First-principles data

isolated slab with 8 metal-atom layers built from bulk ferroelectric Pca21 HfO$_2$ in the (110) orientation, polar axis c, with 5 H2O taken up on each face per 36 Å² cell
functional: r2SCAN+rVV10
remark: not checked against measurements; some molecules are loosely bound and turn easily; sensitive to the arrangement of H
avg. bond length of OH bound to 3 cations (higher-E$_{vac}$ face): 2.24 angstrom
atoms-in-molecules (AIM) charge averaged over OH species bonded to 3 cations on the face with the higher-lying vacuum level: -0.68 e
mean Bader charge of H2O bound to no cations (at the face with the higher vacuum level): -0.01 e
mean bond length of H$_2$O with 1 nearest-neighbour cation at the face of higher vacuum energy: 2.21 angstrom
mean Bader charge on H$_2$O coordinated to 1 cation on the higher-vacuum-level side: 0.00 e

a free-standing (011) film of 8 cation layers cut from monoclinic (P21/c) ZrO2, with 3 HCl taken up on each face per 38 Å² cell
functional: r2SCAN+rVV10
remark: not checked against measurements
average M–OH bond length for surface OH coordinated to 3 cations: 2.25 angstrom
average Bader charge of surface OH bonded to 3 cations: -0.71 e
avg. M–H$_2$O bond length (surface H$_2$O, bound to 1 cation): 2.27 angstrom
mean QTAIM charge of surface H$_2$O with 1 nearest-neighbour cation: 0.03 e

a free-standing (-201) film of 6 cation layers cut from β (C2/m) Ga2O3, indexed on a 12.2 × 3.0 × 5.8 Å cell, 2×1 cell, with 1 NH3 taken up on each face per 45 Å² cell
functional: r2SCAN+rVV10
remark: not checked against measurements; sensitive to the arrangement of H
avg. bond length of OH bound to 3 cations (higher-E$_{vac}$ face): 2.07 angstrom
atoms-in-molecules (AIM) charge averaged over OH species bonded to 3 cations on the face with the higher-lying vacuum level: -0.66 e

freestanding (011)-oriented monoclinic Hf$_{0.5}$Zr$_{0.5}$O$_2$ (P21/c) thin film with a thickness of 8 cation layers, Hf and Zr in alternate planes, with 2 H2O taken up on each face per 38 Å² cell
functional: r2SCAN+rVV10
remark: not checked against measurements; sensitive to the arrangement of H
avg. bond length of OH bound to 3 cations (higher-E$_{vac}$ face): 2.26 angstrom
atoms-in-molecules (AIM) charge averaged over OH species bonded to 3 cations on the face with the higher-lying vacuum level: -0.69 e

free-standing α-Al$_2$O$_3$(10$\bar{1}$0) slab (corundum, R$\bar{3}$c) with 12 cation layers, indexed on a 4.8 × 4.8 × 13.0 Å cell, with 6 H2O taken up on each face per 62 Å² cell
functional: r2SCAN+rVV10
remark: not checked against measurements
average M–OH bond length for surface OH coordinated to 3 cations: 1.97 angstrom
average Bader charge of surface OH bonded to 3 cations: -0.86 e
avg. M–H$_2$O bond length (surface H$_2$O, bound to 1 cation): 1.92 angstrom
mean QTAIM charge of surface H$_2$O with 1 nearest-neighbour cation: -0.07 e